| Crystal | Symmetry | System | Method | Remark | Result |
|---|---|---|---|---|---|
| VGa2 | Fddd | - | r²SCAN+rVV10 | - | density of states N(E) averaged over approximately EF ± 0.4 eV 0.667 states/eV per atom |
| Hf2Zr2NbS10 | P3m1 | - | rev-vdW-DF2 | - | density of states N(E) averaged over approximately EF ± 0.4 eV 0.214 states/eV per atom |
| CoNi12Ag3 | P4/mmm | - | HSE | doubtful: the cell isn't fully relaxed | density of states N(E) averaged over approximately EF ± 0.4 eV 0.380 states/eV per atom; spin polarisation in the vicinity of the Fermi level -41.61 %; highest spin magnetic moment among all atomic sites 2.285 μ_B |
| NbMn3Ga2C2 | P3m1 | ferromagnetic (11-20) planes stacked antiferromagnetically | r²SCAN | - | density of states N(E) averaged over approximately EF ± 0.4 eV 0.509 states/eV per atom; highest spin magnetic moment among all atomic sites 2.424 μ_B |
| WMo2VO8 | P2/m | - | TM | - | density of states N(E) averaged over approximately EF ± 0.4 eV 0.468 states/eV per atom |
| TiZrN2 | C2/m | - | r²SCAN | - | density of states N(E) averaged over approximately EF ± 0.4 eV 0.387 states/eV per atom |
| TaNbCo4 | P-6m2 | - | HSE | - | density of states N(E) averaged over approximately EF ± 0.4 eV 0.489 states/eV per atom; spin polarisation in the vicinity of the Fermi level 0.01 %; highest spin magnetic moment among all atomic sites 2.171 μ_B |
| Fe3CoPd2Ni6 | P4mm | (110) plane strained biaxially by +1.5% | r²SCAN | - | density of states N(E) averaged over approximately EF ± 0.4 eV 0.621 states/eV per atom; spin polarisation in the vicinity of the Fermi level -48.19 %; highest spin magnetic moment among all atomic sites 3.321 μ_B; total energy per atom referenced to zero strain 6.221 meV atom⁻¹; average in-plane stress (tensile positive) 5.552 GPa |
| InNi8CuSn2 | P3m1 | - | vdW-DF-cx | - | density of states N(E) averaged over approximately EF ± 0.4 eV 0.898 states/eV per atom |
| NiAuCuIn | P4222 | - | r²SCAN | - | density of states N(E) averaged over approximately EF ± 0.4 eV 0.402 states/eV per atom; energy per atom referenced to the F-43m atomic arrangement -1.107 meV atom⁻¹ |
| tetragonal Nb5Ge3 | - | at a pressure of 5 GPa | HSE | - | density of states N(E) averaged over approximately EF ± 0.4 eV 0.337 states/eV per atom |
| In2AlSb3 | Cmcm | - | HSE | doubtful: the cells may differ in a second way, such as a distortion that only some of them made, so their differences needn't come from the stated change | density of states N(E) averaged over approximately EF ± 0.4 eV 0.348 states/eV per atom |
| SrCuO6I | P-31c | (0001) plane strained biaxially by -3% | MN12-L | doubtful: the average over energy may be far from the value at the Fermi level itself, and can even change the other way | density of states N(E) averaged over approximately EF ± 0.4 eV 0.541 states/eV per atom |
| InSb | Cmcm | (100) plane strained biaxially by -1% | LDA | - | density of states N(E) averaged over approximately EF ± 0.4 eV 0.385 states/eV per atom; total energy per atom referenced to zero strain 2.066 meV atom⁻¹; average in-plane stress (tensile positive) -1.321 GPa |
| TiAg6Al5 | Cmmm | - | r²SCAN | - | density of states N(E) averaged over approximately EF ± 0.4 eV 0.409 states/eV per atom |
| WVSTe3 | P3m1 | FM spin arrangement | rev-vdW-DF2 | - | density of states N(E) averaged over approximately EF ± 0.4 eV 0.445 states/eV per atom; spin polarisation in the vicinity of the Fermi level -11.49 %; highest spin magnetic moment among all atomic sites 0.762 μ_B |